DFT results

Calculations on the (010) surface of Au3Sb2 in Ibam (5.7 Å film) with r2SCAN yield a density of states within about 0.2 eV of the Fermi level of 0.579 states/eV per atom.

Calculations on HfZr2Ti2N5 in I4mm with SevenNet-l3i5 (machine-learned potential) (remark: without LO-TO splitting) yield a highest zone-center phonon frequency of 573 cm⁻¹.

Calculations on a neutral Al vacancy (VAl) (site 2 of 2) in RuPt2CuAl2 in P-4m2 (24-atom host supercell, chemical potentials taken from the elemental phases) with PET-MAD-S 1.6 (machine-learned potential) yield a formation energy of 3.39 eV.

With rSCAN, we obtain for an As substitutional on Ge (AsGe) (site 2 of 3) in Nb2W2Ge3Si5 in Pmm2 (on 1 of 6 sublattice sites) (remark: doubtful: it includes the strain energy of another functional's geometry) a substitution energy of -0.22 eV.